Crystal; Symmetry; System; Theory; Remark; Valence band maximum below the vacuum level [eV]; measured
(001)-oriented pyrite-type ZnO₂ surface; -; 4.9 Å film; r²SCAN; -; 5.59; -
Cd2Hg2STe3; Cm; (010) surface, 4.5 Å film; r²SCAN; -; 5.54; -
RbScS₂; -; (112̄0) surface slab, about 10 Å thick, with Na for the outermost Rb; LDA; -; 5.01; -
Ba2ThCu2S5; C2/m; (010) surface, 8.1 Å film; N12; -; 3.84; -
CoAsO4; Imma; (110) surface, 8.0 Å film; r²SCAN; -; 6.55; -
ZnAlPS; R3m; (11-20) surface, 13.4 Å film; r²SCAN; -; 6.06; -
Na2UO4; Pbam; (100) surface, 5.7 Å film; HSE; -; 6.43; -
(001)-oriented CuWO₄ surface; P2₁/c; 7.9 Å film; r²SCAN; not the ground state; 6.96; -
(101̄0)-oriented BaTlSb surface; P6₃mc; 16.7 Å film; rMS-RPBEl; -; 3.06; -
(100)-oriented KMoPO₅Cl surface; P4/nmm; 12.9 Å film; r²SCAN; -; 5.82; -
(010)-oriented CuInS₂ surface; Pna2₁; 3.9 Å film; r²SCAN; -; 5.26; CuInS2 (I-42d): ionisation energy = 5.05 eV
(101̄0)-oriented SrTe surface; P6₃/mmc; 8.0 Å film; GGA-PBEsol; -; 5.12; -
(100)-oriented Ba₂HgPSb surface; P2₁/m; 7.6 Å film; LDA; -; 3.15; -
(010)-oriented Cd₂SeTe surface; Pmn2₁; 8.9 Å film; LDA; -; 5.66; -
(001)-oriented Ca₂GeS₄ surface; Fddd; 3.8 Å film; r2SCAN+D3(BJ); -; 6.20; -
SnZnS2; -; sheet; r²SCAN; doubtful; 6.14; -
MoSeTe; -; Bi dopant on a Te site (Bi(Te)) in a sheet, 1 in 12; HSEsol; -; 5.34; -
(112̄0)-oriented Rb₂NaAs surface; P6₃/mmc; 10.8 Å film; LDA; -; 2.82; -
Pt₃PdSe₈; -; nanosheet; GGA-PBEsol; -; 5.67; -
CdZnO2; Pna21; (100) surface, 5.9 Å film; HSE; -; 6.32; -
Pb4SnSSe4; I4/m; (100) surface, 19.1 Å film; r²SCAN; -; 4.64; -
(001)-oriented InGa₂AlS₆ surface; C2/c; 6.2 Å film; GGA-PBEsol; -; 6.37; -
AuNbS₃; P2₁/m; nanosheet, 2 layers; TASK; -; 5.75; -
(001)-oriented ZnSb₂ surface; P2₁/c; 12.9 Å film; GGA-PBEsol; -; 4.82; -